{"compound": "cubic magnesium nickel boride (Mg₂Ni₆B)", "space_group": "Fm-3m", "method": "r2SCAN meta-GGA", "electric field gradient (EFG) Vzz at magnesium nuclei [×10²¹ V/m²]": 0.00, "electric field gradient (EFG) Vzz at nickel nuclei [×10²¹ V/m²]": 0.37, "Ni-site field-gradient asymmetry parameter": 0.00, "magnitude of e²qQ/h at the Ni site [MHz]": 1.46, "highest ν_NQR(Ni) [MHz]": 0.731, "electric field gradient (EFG) Vzz at boron nuclei [×10²¹ V/m²]": 0.00}
{"compound": "monoclinic francium thallium antimonide (FrTlSb)", "space_group": "C2/m", "method": "r²SCAN+rVV10", "NN Sb–Sb separation [Å]": 2.87, "nearest-neighbour Tl–Sb distance [Å]": 3.13, "nearest-neighbour Fr–Tl distance [Å]": 3.83}
{"compound": "orthorhombic LaY₂Ag₄Sn₄ intermetallic", "space_group": "Immm", "method": "r2SCAN meta-GGA", "real part ε1 of the complex permittivity for 633 nm light": 8.0, "imaginary dielectric function ε2(633 nm)": 19}
{"compound": "triclinic manganese germanide (Mn₁₃Ge₂)", "space_group": "P-1", "method": "r2SCAN meta-GGA", "elastic stiffness constant C11 [GPa]": 160, "elastic stiffness constant C12 [GPa]": 21.4, "elastic stiffness constant C13 [GPa]": 63.1, "elastic stiffness constant C22 [GPa]": 155, "elastic stiffness constant C23 [GPa]": 58.3, "elastic stiffness constant C33 [GPa]": 122}
{"compound": "TiPN3", "space_group": "Amm2", "method": "r²SCAN + SOC", "electronic band gap at the r2SCAN+SOC level [eV]": 0.89}
{"compound": "monoclinic manganese rhodium antimonide (MnRhSb₆)", "space_group": "C2/m", "method": "r²SCAN+rVV10", "volume scaling exponent of the magnetic moment": 1.72, "B [GPa]": 67.2}
{"compound": "triclinic yttrium copper manganese sulfide (Y₄Cu₆MnS₁₀)", "space_group": "P-1", "method": "r2SCAN meta-GGA", "electron effective mass at 16° from [10−1] [m₀]": 0.83, "conduction-band effective mass 16° off the ac-plane normal [m₀]": 1.1, "electron effective mass at 14° from [101] [m₀]": 2.1}
{"compound": "tetragonal V₃Mo₂Pd intermetallic", "space_group": "P4/mmm", "method": "r2SCAN meta-GGA", "resistivity–mean free path product along the worst axis [×10⁻¹⁶ Ω m²]": 32.7}
{"compound": "orthorhombic yttrium cobalt phosphide (YCo₅P₃)", "space_group": "Cmcm", "method": "r2SCAN meta-GGA", "V/N [Å³ per atom]": 13}
{"compound": "monoclinic copper uranium chloride (CuUCl₆)", "space_group": "C2/m", "method": "r²SCAN+rVV10", "saturation magnetization [T]": 0.059}
{"compound": "rhombohedral BaSrNiZn intermetallic", "space_group": "R3m", "method": "r²SCAN+rVV10", "electric field gradient (EFG) Vzz at barium nuclei [×10²¹ V/m²]": -7.44, "Ba-site field-gradient asymmetry parameter": 0.00, "magnitude of e²qQ/h at the Ba site [MHz]": 42.4, "highest ν_NQR(Ba) [MHz]": 21.2, "electric field gradient (EFG) Vzz at strontium nuclei [×10²¹ V/m²]": -0.80, "Sr-site field-gradient asymmetry parameter": 0.00}
{"compound": "LuNpO3", "space_group": "Pnma", "method": "r²SCAN+U", "mean atoms-in-molecules (AIM) charge on Lu [e]": 2.15, "mean atoms-in-molecules (AIM) charge on Np [e]": 2.11, "mean atoms-in-molecules (AIM) charge on O [e]": -1.42}
{"compound": "Sc2NiRh5B2", "space_group": "P4/mbm", "method": "r2SCAN meta-GGA", "saturation magnetization [T]": 0.15, "Fermi-level spin polarization [%]": -8}
{"compound": "CaNi5As2", "space_group": "Immm", "method": "r2SCAN meta-GGA", "volume scaling exponent of the magnetic moment": 4.63, "B [GPa]": 135}
{"compound": "YGaGe2", "space_group": "P4/mmm", "method": "r2SCAN meta-GGA", "elastic stiffness constant C11 [GPa]": 117, "elastic stiffness constant C12 [GPa]": 54.0, "elastic stiffness constant C13 [GPa]": 63.9, "elastic stiffness constant C33 [GPa]": 107, "elastic stiffness constant C44 [GPa]": 41.7, "elastic stiffness constant C66 [GPa]": 42.5}
{"compound": "TbRu4P12", "space_group": "Im-3", "method": "r2SCAN meta-GGA", "bare plasma frequency ωpl [eV]": 1.61, "square root of the mean-square Fermi velocity [×10⁵ m/s]": 2.32, "figure of merit ρ0λ [×10⁻¹⁶ Ω m²]": 51.9}
{"compound": "TaIrZn2", "space_group": "Pmmn", "system": "193Ir Mössbauer spectrum", "method": "r2SCAN meta-GGA", "δIS (Ir, rel. to Ir metal) [mm/s]": 1.54}
{"compound": "monoclinic lanthanum iron phosphide (La₂Fe₁₂P₇)", "space_group": "Pm", "method": "r2SCAN meta-GGA", "mean atoms-in-molecules (AIM) charge on La [e]": 1.42, "mean atoms-in-molecules (AIM) charge on Fe [e]": 0.42, "mean atoms-in-molecules (AIM) charge on P [e]": -1.13}
{"compound": "orthorhombic strontium cadmium bismuth antimonide (Sr₂CdBiSb)", "space_group": "Cmc2₁", "method": "r²SCAN shifted to the HSE06 gap + SOC", "refractive index in the long-wavelength limit": 3.59, "electronic dielectric constant": 12.9, "n(589 nm)": 4.20, "optical birefringence (λ → ∞)": 0.132, "Δn(589 nm)": 0.289, "direct absorption onset at α = 1 μm⁻¹ [eV]": 0.35}
{"compound": "tetragonal barium cadmium iodide (BaCdI₄)", "space_group": "I4₁/amd", "method": "r²SCAN+rVV10", "mean atoms-in-molecules (AIM) charge on Ba [e]": 1.53, "mean atoms-in-molecules (AIM) charge on Cd [e]": 0.85, "mean atoms-in-molecules (AIM) charge on I [e]": -0.59}
{"compound": "CuBO2", "space_group": "I-42d", "method": "r2SCAN meta-GGA", "number of electrons in occupied 3d states per Cu atom": 9.9, "copper 3d band centre (filled states only, valence band top at zero) [eV]": -0.99, "number of electrons in occupied 2p states per B atom": 1.1, "boron 2p band centre (filled states only, valence band top at zero) [eV]": -9.09, "number of electrons in occupied 2p states per O atom": 4.8, "oxygen 2p band centre (filled states only, valence band top at zero) [eV]": -6.55}
{"compound": "orthorhombic YbPdSn₂ intermetallic", "space_group": "Cmcm", "method": "r2SCAN meta-GGA", "bare plasma frequency ωpl [eV]": 3.88, "square root of the mean-square Fermi velocity [×10⁵ m/s]": 5.26, "figure of merit ρ0λ [×10⁻¹⁶ Ω m²]": 17.9, "lowest free-carrier plasma energy [eV]": 3.82, "ħω_p (max) [eV]": 3.92, "ρ0λ along the best axis [×10⁻¹⁶ Ω m²]": 17.8}
{"compound": "tetragonal Rh₂ZnGa intermetallic", "space_group": "P4/mmm", "method": "r2SCAN meta-GGA", "absorptive part of the interband relative permittivity at 3 eV": 12, "absorptive part of the interband relative permittivity at 5 eV": 4.3}
{"compound": "rhombohedral Sc₄Ir₂Al intermetallic", "space_group": "R-3m", "method": "r2SCAN meta-GGA", "Sc 3d projected DOS at the Fermi level (states/eV per Sc atom)": 0.55, "Ir 5d projected DOS at the Fermi level (states/eV per Ir atom)": 0.15, "Al 3p projected DOS at the Fermi level (states/eV per Al atom)": 0.47}
{"compound": "tetragonal hafnium zirconium copper silicide (HfZrCu₂Si₄)", "space_group": "P4mm", "method": "r2SCAN meta-GGA", "mean atoms-in-molecules (AIM) charge on Hf [e]": 1.53, "mean atoms-in-molecules (AIM) charge on Zr [e]": 1.49, "mean atoms-in-molecules (AIM) charge on Cu [e]": -0.28, "mean atoms-in-molecules (AIM) charge on Si [e]": -0.62}
{"compound": "tetragonal ordered Hf₀.₅Zr₁.₅Pt", "space_group": "P4mm", "method": "r2SCAN meta-GGA", "lightness (L*)": 82, "CIELAB a*": 3, "CIELAB b* (+ yellow, − blue)": 3, "C*ab": 4}
{"compound": "tetragonal VNiAu intermetallic", "space_group": "I4mm", "method": "r2SCAN meta-GGA", "maximum sphere-projected spin moment [μB]": 1.34}
{"compound": "rhombohedral LaRh₂Ir intermetallic", "space_group": "R-3m", "system": "193Ir Mössbauer spectrum", "method": "r2SCAN meta-GGA", "site-averaged isomer shift δIS (rel. to Ir metal) [mm/s]": 1.02}
{"compound": "AgH4Te", "space_group": "C2/m", "method": "r²SCAN+rVV10", "energy above the convex hull [meV atom⁻¹]": 68, "cohesive energy per atom [eV/atom]": 2.46, "mass density [g/cm3]": 4.24, "ΔHf (incl. SOC) [eV/atom]": 0.046}
{"compound": "monoclinic Y₃Cu₄Zn₂ intermetallic", "space_group": "C2/m", "method": "r2SCAN meta-GGA", "electric field gradient (EFG) Vzz at zinc nuclei [×10²¹ V/m²]": 7.94, "Zn-site field-gradient asymmetry parameter": 0.03, "magnitude of e²qQ/h at the Zn site [MHz]": 23.4, "highest ν_NQR(Zn) [MHz]": 7.02}
{"compound": "trigonal Co₂RuIr₂ intermetallic", "space_group": "P-3m1", "method": "r2SCAN meta-GGA", "NN Co–Co separation [Å]": 2.42, "nearest-neighbour Co–Ir distance [Å]": 2.63, "NN Ru–Ru separation [Å]": 2.66}
{"compound": "orthorhombic AuSn intermetallic", "space_group": "Cmcm", "method": "r2SCAN meta-GGA", "bare Drude plasma energy [eV]": 8.85, "minimum unscreened plasma energy over polarizations [eV]": 7.95, "ħω of the lowest plasmon [eV]": 11.13, "negative of the ratio of the real to the imaginary part of the permittivity at 633 nm": 2.0, "total solar absorptance of an opaque surface [%]": 18, "daylight transmission at 10 nm thickness [%]": 26}